With PET-MAD (a learned potential), we obtain for the Si jump around site 30 (Si-O-Si bond angles of 161° and 154°) along O-Si⁴⁺-O in Si(001)/SiO2 interface model A a defect formation energy relative to the atom in c-Si of 4.35 eV and a hop reaction energy (EFS − EIS) of -0.193 eV.